DFT results

With transition-state theory on optB88-vdW//r²SCAN+rVV10 (no better than guessing on published processes), we obtain for the initial uptake of MoO2Br2 with no inhibitor on amorphous Si<sub>3</sub>N<sub>4</sub> (4.3 NH<sub>2</sub> and 4.3 NH per nm²) relative to amorphous SiO<sub>2</sub> (4.1 OH per nm²) (precursor pressure of 10 Pa) (remark: r2SCAN+rVV10 missed its lab check on sticking probabilities; first steps on ideal surfaces, not a film's selectivity; one patch of a glass that a learned potential made; the limits are for a further step that takes 1 s or no time; the slab has a lower form; this approach missed its lab check on selectivity) a lower bound on log₁₀(r_Si<sub>3</sub>N<sub>4</sub>/r_SiO<sub>2</sub>) at 250 °C of 2.3, a lower bound on log₁₀(r_Si<sub>3</sub>N<sub>4</sub>/r_SiO<sub>2</sub>) at 400 °C of 2.9, a lower bound on log₁₀(r_Si<sub>3</sub>N<sub>4</sub>/r_SiO<sub>2</sub>) at 550 °C of 3.1, an upper limit of log10 of the uptake rate on Si<sub>3</sub>N<sub>4</sub> over that on SiO<sub>2</sub> at 250 °C of 5.1, an upper limit of log10 of the uptake rate on Si<sub>3</sub>N<sub>4</sub> over that on SiO<sub>2</sub> at 400 °C of 5.1 and an upper limit of log10 of the uptake rate on Si<sub>3</sub>N<sub>4</sub> over that on SiO<sub>2</sub> at 550 °C of 5.0.